At the HISS + one-dimensional multiphonon theory with HSE06 coupling level, Al on Si's site next to Ge on Si's site in alpha-quartz SiO2 [P3221] (net spin 2 μB at charge +1 and 1 μB at charge 0, in a metastable form at charge +1) (remark: the pair isn't bound at some charges; the carrier changes its orbital on the way; such values missed their lab check badly, and real capture can be far faster) shows a direct multiphonon hole capture cross-section at 300 K, charge state 0 of 5.2e-16 cm².
According to DD-r2SCAN + one-dimensional multiphonon theory with HSE06 coupling, a Bi_Ga center in GaAs (total spin moment of 1 μB in the +1 charge state and 0 μB in the 0 charge state) (remark: other routes probably dominate; such values missed their lab check badly, and real capture can be far faster) has a direct NMP electron capture cross section, 300 K, charge state +1 of 5.4e-20 cm².
At the DD-r2SCAN + one-dimensional multiphonon theory with HSE06 coupling level, the (Pt_Si + Fᵢ) complex in Si (total magnetic moment 0 μB for q = +1 and 1 μB for q = 0, metastable configuration at q = +1) (remark: from an extrapolated curve; other routes probably dominate; such values missed their lab check badly, and real capture can be far faster) shows a direct NMP electron capture cross section, 300 K, charge state +1 of 1.7e-21 cm².
According to DD-r2SCAN + one-dimensional multiphonon theory with HSE06 coupling, a vacancy of O in ceria (CeO2) [Fm-3m] (net spin 0 μB at charge +2 and 1 μB at charge +1) (remark: from an extrapolated curve; near or past the s-wave limit, so it only shows fast capture; such values missed their lab check badly, and real capture can be far faster) has a direct NMP electron capture cross section, 300 K, charge state +2 of 1.3e-13 cm².
At the DD-r2SCAN + one-dimensional multiphonon theory with HSE06 coupling level, the (Si_Ga + V_In) complex in InGaZnO₄ [P2/m] (with cation order, In site, 6×O, ⟨d⟩ = 2.19 Å, m = 1 μB (q = +1), 2 μB (q = 0), metastable structures for q = +1 and q = 0) (remark: the same atoms are lower as another defect; may be a broken-symmetry spin state; one charge is never the lowest (negative U); from an extrapolated curve; such values missed their lab check badly, and real capture can be far faster) shows a direct multiphonon hole capture cross-section at 300 K, charge state 0 of 1.1e-14 cm².
At the HISS + one-dimensional multiphonon theory with HSE06 coupling level, the (B_Si + Mg_Si) complex in 4H-SiC [P6₃mc] (kk configuration on Si sites, total magnetic moment 3 μ_B for q = 0 and 2 μ_B for q = -1, metastable configuration for q = -1) (remark: the spin is unsure; the carrier changes its orbital on the way; near or past the s-wave limit, so it only shows fast capture; such values missed their lab check badly, and real capture can be far faster) shows a direct multiphonon hole capture cross-section at 300 K, charge state -1 of 8.8e-15 cm².
According to r2SCAN + one-dimensional multiphonon theory with HSE06 coupling, the (Y_Zr + Hᵢ) complex in ordered Hf₀.₅Zr₀.₅O₂ [Pc] (total magnetic moment 1 μB for q = +1 and 0 μB for q = 0, metastable configuration at q = 0) (remark: the same atoms are lower as another defect; one charge would lose its carrier to a band; the host also self-traps holes; from an extrapolated curve; such values missed their lab check badly, and real capture can be far faster) has a direct multiphonon hole capture cross-section at 300 K, charge state 0 of 2.4e-18 cm².
At the HISS + one-dimensional multiphonon theory with HSE06 coupling level, an Ir_Ga center in monoclinic Ga₂O₃ (Ga sublattice position coordinated by 6 O atoms, mean separation 2.00 Å, total spin magnetization 1 μB (charge state +1), 0 μB (charge state 0)) (remark: the host also self-traps holes; from an extrapolated curve; such values missed their lab check badly, and real capture can be far faster) shows a direct multiphonon hole capture cross-section at 300 K, charge state 0 of 1.4e-24 cm².
According to HSE06 + one-dimensional multiphonon theory, the (Si_Al + V_N) complex in AlN (total spin moment of 0 μB in the +2 charge state and 1 μB in the +1 charge state) (remark: the pair isn't bound at some charges; from an extrapolated curve; other routes probably dominate; such values missed their lab check badly, and real capture can be far faster) has a direct NMP electron capture cross section, 300 K, charge state +2 of 3.7e-19 cm², a direct NMP electron capture cross section, 150 K, charge state +2 of 1.4e-19 cm², a direct NMP electron capture cross section, 450 K, charge state +2 of 1.5e-18 cm², an electron trapping coefficient at 300 K via direct multiphonon emission, trap charge state +2 prior to capture of 7.9e-12 cm³/s and an activation energy of the electron capture cross-section near 300 K, charge state +2 of 0.07 eV.
At the HISS + one-dimensional multiphonon theory with HSE06 coupling level, a V_Be center in bromellite (BeO) (total spin moment of 2 μB in the 0 charge state and 1 μB in the -1 charge state) (remark: the carrier changes its orbital on the way; from an extrapolated curve; such values missed their lab check badly, and real capture can be far faster) shows a direct multiphonon hole capture cross-section at 300 K, charge state -1 of 7.2e-15 cm².
At the r2SCAN + one-dimensional multiphonon theory with HSE06 coupling level, a Mn_Ti center in anatase TiO₂ [I4₁/amd] (total spin moment of 2 μB in the +1 charge state and 3 μB in the 0 charge state) (remark: the same atoms are lower as another defect; the spin is unsure; may be a broken-symmetry spin state; other routes probably dominate; such values missed their lab check badly, and real capture can be far faster) shows a direct NMP electron capture cross section, 300 K, charge state +1 of 3e-21 cm².
At the r2SCAN + one-dimensional multiphonon theory with HSE06 coupling level, the (Mg_Al + Hᵢ) complex in α-Al₂O₃ [R3̄c] (total magnetic moment 1 μB for q = -1 and 0 μB for q = -2, metastable configuration at q = -1) (remark: one charge is never the lowest (negative U); the pair isn't bound at some charges; such values missed their lab check badly, and real capture can be far faster) shows a direct NMP electron capture cross section, 300 K, charge state -1 of 7.3e-16 cm².
According to HSE06 + one-dimensional multiphonon theory, a Tc_Ti center in antiferrodistortive SrTiO₃ (total spin moment of 2 μB in the +1 charge state and 3 μB in the 0 charge state) (remark: the carrier changes its orbital on the way; depends on the cell's size; may include a distortion of the host itself; other routes probably dominate; such values missed their lab check badly, and real capture can be far faster) has a direct NMP electron capture cross section, 300 K, charge state +1 of 8.3e-17 cm², a direct NMP electron capture cross section, 150 K, charge state +1 of 7.3e-17 cm², a direct NMP electron capture cross section, 450 K, charge state +1 of 1.2e-16 cm², an electron trapping coefficient at 300 K via direct multiphonon emission, trap charge state +1 prior to capture of 9.5e-10 cm³/s and an activation energy of the electron capture cross-section near 300 K, charge state +1 of 0.02 eV.
According to HISS + one-dimensional multiphonon theory with HSE06 coupling, an Au_Zn center in ZnSe (total spin moment of 1 μB in the 0 charge state and 0 μB in the -1 charge state) (remark: from an extrapolated curve; other routes probably dominate; such values missed their lab check badly, and real capture can be far faster) has a direct multiphonon hole capture cross-section at 300 K, charge state -1 of 9.1e-19 cm².
According to DD-r2SCAN + one-dimensional multiphonon theory with HSE06 coupling, a N_O center in rutile SnO₂ [P4₂/mnm] (total spin moment of 0 μB in the +5 charge state and 1 μB in the +4 charge state) (remark: it has rearranged away from the named sites; the same atoms are lower as another defect; an unsure charge correction; from an extrapolated curve; other routes probably dominate; such values missed their lab check badly, and real capture can be far faster) has a direct NMP electron capture cross section, 300 K, charge state +5 of 2.6e-20 cm².
At the r2SCAN + one-dimensional multiphonon theory with HSE06 coupling level, the (Sn_Hf + Hᵢ) complex in m-HfO₂ (total magnetic moment 1 μB for q = 0 and 0 μB for q = -1, metastable configuration at q = 0) (remark: one charge is never the lowest (negative U); it has rearranged away from the named sites; the host also self-traps holes; from an extrapolated curve; other routes probably dominate; near or past the s-wave limit, so it only shows fast capture; depends on where the coupling is taken; such values missed their lab check badly, and real capture can be far faster) shows a direct multiphonon hole capture cross-section at 300 K, charge state -1 of 5.8e-14 cm².